Calculated properties

Compound; Symmetry; Case; Functional; Remark; Result
Al2NP; P3m1; (11-20) slab, 5.2 Å film; PBE; -; calculated minimum vertical band gap 1.621 eV
rubidium dihydrogen orthophosphate (RbH2PO4); P2_1/m; -; PBE; -; average distance d_avg from Rb to the 4 nearest atoms 3.032 Å
In2AlAs3; Cm; -; HSE06; -; "calculated largest Eg near the Fermi energy 0.977 eV; calculated gap between the highest occupied and lowest unoccupied levels 0.977 eV"
ordered In0.5Ga0.5S0.5Se0.5; R3m; atomically thin sheet, 2 layers; PBE+D3(BJ); -; energy of cleavage 0.31 J m⁻²
W4NbMoC6; Cm; -; PBE; doubtful: it includes the strain energy of another functional's geometry; E_f -0.21 eV per atom
BiSbTe3; P2/m; atomically thin sheet, 1 layer; PBE+D3(BJ); -; energy of cleavage 0.47 J m⁻²
AgAuRe2O8; I-4; -; MACE-MPA-0 (machine-learned potential); doubtful: the cell and its end members may not have kept one structure; formation energy referenced to the I41/a phases of AgReO4 and AuReO4 -1.994 meV per atom
ordered Zr0.5Ti0.5O2; Pmma; neutral point defect V_Ti, 48-atom cell; PBEsol; -; "total spin magnetic moment of the cell 4 Bohr magnetons; maximum site-projected spin moment 0.735 Bohr magnetons"